Relaxed structures from a DFT study of the reaction AlI3* → AlI2* + I* on Al-terminated θ-CuAl2(001) precovered with 2.2 acac per nm²

They can include metastable forms and reference structures, such as a clean host or a free molecule. Learned potentials proposed many of the starting structures, and made any amorphous part.

A slab (Al80C20Cu30H28O8), relaxed in rev-vdW-DF2 with the first 60 atoms held:
166
Lattice="13.5152 0 0 0 13.5152 0 0 0 25" pbc="T T F"
Al 2.275 0.068 6
Al 5.474 0.428 6
Al 13.447 2.275 6
Al 3.131 2.635 6
Al 7.681 2.771 6
Al 10.88 3.131 6
Al 5.338 4.978 6
Al 8.537 5.338 6
Al 13.087 5.474 6
Al 2.771 5.834 6
Al 10.744 7.681 6
Al 0.428 8.041 6
Al 4.978 8.177 6
Al 8.177 8.537 6
Al 2.635 10.384 6
Al 5.834 10.744 6
Al 10.384 10.88 6
Al 0.068 11.24 6
Al 8.041 13.087 6
Al 11.24 13.447 6
Cu 0 0 7.218
Cu 9.461 1.352 7.218
Cu 5.406 2.703 7.218
Cu 1.352 4.055 7.218
Cu 10.812 5.406 7.218
Cu 6.758 6.758 7.218
Cu 2.703 8.109 7.218
Cu 12.164 9.461 7.218
Cu 8.109 10.812 7.218
Cu 4.055 12.164 7.218
Al 3.987 0.924 8.435
Al 7.186 1.284 8.435
Al 11.736 1.419 8.435
Al 1.419 1.779 8.435
Al 9.393 3.627 8.435
Al 12.591 3.987 8.435
Al 3.627 4.122 8.435
Al 6.826 4.482 8.435
Al 1.284 6.33 8.435
Al 4.482 6.69 8.435
Al 9.033 6.826 8.435
Al 12.232 7.186 8.435
Al 6.69 9.033 8.435
Al 9.889 9.393 8.435
Al 0.924 9.529 8.435
Al 4.122 9.889 8.435
Al 12.096 11.736 8.435
Al 1.779 12.096 8.435
Al 6.33 12.232 8.435
Al 9.529 12.591 8.435
Cu 0 0 9.653
Cu 9.461 1.352 9.653
Cu 5.406 2.703 9.653
Cu 1.352 4.055 9.653
Cu 10.812 5.406 9.653
Cu 6.758 6.758 9.653
Cu 2.703 8.109 9.653
Cu 12.164 9.461 9.653
Cu 8.109 10.812 9.653
Cu 4.055 12.164 9.653
Al 5.575 0.394 10.735
Al 8.505 5.284 10.75
Al 8.29 8.532 10.731
Al 5.791 10.68 10.736
Al 3.079 2.553 10.774
Al 7.674 2.744 10.795
Al 10.96 3.11 10.762
Al 5.284 4.978 10.805
Al 13.098 5.521 10.792
Al 4.924 8.168 10.849
Al 10.404 10.932 10.757
Al 0.105 11.248 10.83
Al 13.489 2.249 10.887
Al 2.696 5.853 10.872
Al 10.824 7.706 10.879
Al 0.423 8.107 10.943
Al 2.628 10.374 10.868
Al 8.142 13.078 10.9
Al 2.217 13.478 10.912
Al 11.251 13.499 10.913
Cu 9.484 1.375 12.082
Cu 5.425 2.657 12.14
Cu 10.811 5.494 12.093
Cu 6.729 6.782 12.133
Cu 12.154 9.513 12.064
Cu 8.147 10.83 12.141
Cu 13.496 0.062 12.194
Cu 1.333 3.986 12.165
Cu 2.634 8.155 12.23
Cu 4.041 12.083 12.159
Al 6.581 9.122 12.829
Al 3.867 0.956 12.867
Al 9.034 6.967 12.894
Al 6.345 12.358 12.871
Al 9.385 3.706 12.976
Al 12.474 3.954 13.016
Al 11.992 11.806 13.027
Al 3.621 4.125 13.056
Al 6.861 4.492 13.076
Al 1.061 6.315 13.083
Al 4.392 6.581 13.072
Al 7.373 1.645 13.334
Al 10.06 9.808 13.313
Al 11.643 1.434 13.443
Al 12.164 7.295 13.412
Al 0.743 9.672 13.407
Al 1.749 12.214 13.443
Al 3.683 9.989 13.52
Al 9.483 12.685 13.459
Al 1.059 1.927 13.557
O 6.885 0.037 14.182
O 2.666 1.213 14.245
O 9.613 8.186 14.168
O 5.472 9.405 14.345
O 10.775 0.925 14.988
C 10.89 7.803 14.956
O 13.51 9.169 15.015
H 4.545 12.844 14.978
C 8.162 13.2 14.972
C 2.429 13.441 15.041
O 0.173 1.938 15.129
H 7.059 7.299 15.156
O 3.022 10.064 15.239
H 10.088 5.821 15.391
H 7.409 11.215 15.454
C 8.511 0.978 15.625
C 9.769 1.518 15.631
C 5.617 8.82 15.562
H 7.761 8.845 15.629
H 10.737 3.432 15.722
C 11.234 9.071 15.652
C 12.463 9.669 15.672
C 3.763 13.114 15.702
C 6.918 8.165 15.833
H 13.197 11.69 15.811
C 10.482 6.704 15.922
C 7.758 12.126 15.968
C 1.438 0.172 16.111
C 0.456 1.098 16.157
H 4.113 0.469 16.288
H 7.753 1.442 16.274
C 10.071 2.807 16.34
H 10.463 9.496 16.313
C 3.369 9.484 16.351
C 12.684 10.941 16.438
H 3.643 12.263 16.387
H 11.366 6.38 16.496
C 4.611 8.857 16.509
H 9.152 3.362 16.569
H 9.717 7.054 16.64
H 8.631 11.854 16.584
H 6.955 12.479 16.641
H 11.735 11.368 16.791
H 6.976 7.818 16.872
H 1.566 13.061 16.999
H 12.072 0.934 17.136
H 1.455 8.993 17.125
H 10.61 2.614 17.281
H 13.335 10.763 17.307
C 13.096 1.267 17.361
H 4.822 8.378 17.464
C 2.368 9.514 17.456
H 13.049 2.328 17.652
H 2.081 10.555 17.674
H 13.477 0.684 18.21
H 2.752 9.045 18.37
